compound	symmetry	case	functional	remark	result
NiCu2Al	P4/mmm	-	SevenNet-l3i5 (machine-learned potential)	-	single-crystal elastic constant C44 69.53 GPa; ν (Hill average) 0.359
Cu7Zn2Ga2	Imm2	-	MACE-MPA-0 (machine-learned potential)	-	lowest q = 0 optical phonon frequency ν_opt (minus sign if imaginary) 12.73 1/cm
PtCo2Ni2Al5	Cm	-	r2SCAN meta-GGA	-	magnetic moment 0.31 μB per atom
Y3Au7Ga4	P-1	neutral vacant Y site (site 2 of 2), 28-atom cell, chemical potentials of the pure elements	MS0	doubtful: it includes the strain energy of another functional's geometry	formation enthalpy 3.88 eV